First-principles data

When KLiCdSe2 [C2/m] is calculated with HSE06, the mean first-shell distance at the Se site is 2.633 Å.
When C$_{8}$H$_{7}$NSe$_{2}$ [P2$_{1}$] is calculated with HSE06+D3, the mean first-shell distance at the Se site is 1.782 Å.
We ran r2SCAN+D3(BJ) on C$_{8}$H$_{7}$SbSe$_{2}$ [P2$_{1}$] and found that its mean first-shell distance at the Se site is 1.775 Å.
We ran r²SCAN on InRuSe$_{4}$ [P2$_{1}$/c] and found that its mean first-shell distance at the Se site is 2.579 Å.